Simulation summary

formula, space group, theory, remark, result
tetragonal Fe1 I4 Li1, #82, HSE06, not the ground state, lowest optical phonon at the zone centre (negative if imaginary) 24.72 cm⁻¹
cubic Al1 O4 V1, #216, PBEsol, -, lowest optical phonon at the zone centre (negative if imaginary) 26.47 cm⁻¹; mean electronic relative permittivity 2.567; long-wavelength refractive index (mean over directions) 1.602; birefringence (extraordinary less ordinary index) 0.000